DFT results

We ran r2SCAN on PuB$_2$H$_8$ (R$\bar{3}$m) (remark: may be too low, without LO-TO splitting) and found that its highest phonon frequency is 2579 cm-1.
When Ca3P4 (Fdd2) is calculated with r2SCAN, the highest phonon frequency is 427 cm-1, the highest longitudinal phonon frequency at gamma is 427 cm-1, the mean phonon frequency is 214 cm-1, the Debye temperature of the mean phonon frequency is 410 K, the widest phonon gap is 74 cm-1 and the zero point energy is 39.7 meV/atom.
When SiPN$_3$ (Cc) is calculated with r2SCAN, the highest phonon frequency is 1487 cm-1, the highest longitudinal phonon frequency at gamma is 1487 cm-1, the mean phonon frequency is 632 cm-1, the Debye temperature of the mean phonon frequency is 1213 K, the widest phonon gap is 208 cm-1 and the zero point energy is 117.6 meV/atom.
We ran r2SCAN on CuCaP (P6$_3$/mmc) (remark: may be too low, without LO-TO splitting) and found that its highest phonon frequency is 344 cm-1.
When CdHg$_2$Te$_2$S (Cmc2$_1$) is calculated with r2SCAN+rVV10 (remark: may be too low, without LO-TO splitting), the highest phonon frequency is 276 cm-1.
We ran r2SCAN on CaRbH$_3$ (Pm$\bar{3}$m) and found that its highest phonon frequency is 1326 cm-1, its highest longitudinal phonon frequency at gamma is 1231 cm-1, its mean phonon frequency is 478 cm-1, its Debye temperature of the mean phonon frequency is 917 K, its widest phonon gap is 393 cm-1 and its zero point energy is 88.9 meV/atom.
We ran r2SCAN+rVV10 on In$_3$ScY$_2$Se$_6$ (C2/m) and found that its highest phonon frequency is 256 cm-1, its highest longitudinal phonon frequency at gamma is 256 cm-1, its mean phonon frequency is 115 cm-1, its Debye temperature of the mean phonon frequency is 220 K, its widest phonon gap is 0 cm-1 and its zero point energy is 21.3 meV/atom.
When RbAlN$_4$H$_8$ (P4/n) is calculated with r2SCAN+rVV10, the highest phonon frequency is 3553 cm-1, the mean phonon frequency is 1109 cm-1, the Debye temperature of the mean phonon frequency is 2128 K, the widest phonon gap is 1831 cm-1, the zero point energy is 206.3 meV/atom and the isochoric specific heat at 298 K is 1.00 J/(g K).
When IrMnBaO$_6$ (P312) is calculated with r2SCAN+U, the highest phonon frequency is 715 cm-1, the mean phonon frequency is 365 cm-1, the Debye temperature of the mean phonon frequency is 701 K, the widest phonon gap is 97 cm-1, the zero point energy is 67.9 meV/atom and the isochoric specific heat at 298 K is 0.351 J/(g K).
When Ni3MnS4 (P-43m) is calculated with r2SCAN, the highest phonon frequency is 417 cm-1, the mean phonon frequency is 244 cm-1, the Debye temperature of the mean phonon frequency is 468 K, the widest phonon gap is 69 cm-1, the zero point energy is 45.4 meV/atom and the isochoric specific heat at 298 K is 0.487 J/(g K).
In experiments on V5Si3 (I4/mcm), the Debye temperature is 345 K (film, from parallel-resistor fit to resistivity curve, Bloch-Grüneisen resistivity fit). When tetragonal V$_5$Si$_3$ is calculated with r2SCAN, the highest phonon frequency is 558 cm-1, the mean phonon frequency is 286 cm-1, the Debye temperature of the mean phonon frequency is 548 K, the widest phonon gap is 0 cm-1, the zero point energy is 53.1 meV/atom and the isochoric specific heat at 298 K is 0.498 J/(g K).
We ran r2SCAN+U on NiNaAsO$_4$ (R$\bar{3}$) and found that its highest phonon frequency is 959 cm-1, its highest longitudinal phonon frequency at gamma is 956 cm-1, its mean phonon frequency is 361 cm-1, its Debye temperature of the mean phonon frequency is 693 K, its widest phonon gap is 243 cm-1 and its zero point energy is 67.2 meV/atom.
When Cs2Mn3Te4 (Ibam) is calculated with r2SCAN+rVV10, the highest phonon frequency is 220 cm-1, the highest longitudinal phonon frequency at gamma is 220 cm-1, the mean phonon frequency is 106 cm-1, the Debye temperature of the mean phonon frequency is 203 K, the widest phonon gap is 32 cm-1 and the zero point energy is 19.7 meV/atom.
When IrAlF$_6$ (R$\bar{3}$) is calculated with r2SCAN, the highest phonon frequency is 732 cm-1, the highest longitudinal phonon frequency at gamma is 732 cm-1, the mean phonon frequency is 354 cm-1, the Debye temperature of the mean phonon frequency is 679 K, the widest phonon gap is 44 cm-1 and the zero point energy is 65.9 meV/atom.
We ran r2SCAN+rVV10 on CH4N3Rb (Pnma) and found that its highest phonon frequency is 3463 cm-1, its mean phonon frequency is 1073 cm-1, its Debye temperature of the mean phonon frequency is 2059 K, its widest phonon gap is 1469 cm-1, its zero point energy is 199.6 meV/atom and its isochoric specific heat at 298 K is 0.702 J/(g K).
When CuCrHfS4 (Imma) is calculated with r2SCAN (remark: may be too low, without LO-TO splitting), the highest phonon frequency is 396 cm-1.
When Li$_5$NCl$_2$ (R$\bar{3}$m) is calculated with r2SCAN, the highest phonon frequency is 712 cm-1, the highest longitudinal phonon frequency at gamma is 712 cm-1, the mean phonon frequency is 308 cm-1, the Debye temperature of the mean phonon frequency is 592 K, the widest phonon gap is 0 cm-1 and the zero point energy is 57.4 meV/atom.
We ran r2SCAN on Rb4K3Au3O2 (Immm) and found that its highest phonon frequency is 303 cm-1, its mean phonon frequency is 96 cm-1, its Debye temperature of the mean phonon frequency is 185 K, its widest phonon gap is 27 cm-1, its zero point energy is 17.9 meV/atom and its isochoric specific heat at 298 K is 0.269 J/(g K).
We ran r2SCAN on rutile IrO$_2$ (remark: may be too low, without LO-TO splitting) and found that its highest phonon frequency is 775 cm-1.
When HgMg$_2$Te$_3$ (Cc) is calculated with r2SCAN+rVV10, the highest phonon frequency is 280 cm-1, the highest longitudinal phonon frequency at gamma is 280 cm-1, the mean phonon frequency is 135 cm-1, the Debye temperature of the mean phonon frequency is 259 K, the widest phonon gap is 103 cm-1 and the zero point energy is 25.1 meV/atom.
When CuAlF6 (R-3) is calculated with r2SCAN, the highest phonon frequency is 703 cm-1, the highest longitudinal phonon frequency at gamma is 683 cm-1, the mean phonon frequency is 348 cm-1, the Debye temperature of the mean phonon frequency is 667 K, the widest phonon gap is 0 cm-1 and the zero point energy is 64.6 meV/atom.
We ran r2SCAN+rVV10 on Hg$_4$Te$_3$Se (Pmn2$_1$) (remark: may be too low, without LO-TO splitting) and found that its highest phonon frequency is 165 cm-1.
When AuCuS$_4$ (P2/c) is calculated with r2SCAN (remark: may be too low, without LO-TO splitting), the highest phonon frequency is 465 cm-1.
We ran r2SCAN+rVV10 on SnPO$_3$F (P2$_1$/c) and found that its highest phonon frequency is 1211 cm-1, its highest longitudinal phonon frequency at gamma is 1211 cm-1, its mean phonon frequency is 436 cm-1, its Debye temperature of the mean phonon frequency is 836 K, its widest phonon gap is 239 cm-1 and its zero point energy is 81.0 meV/atom.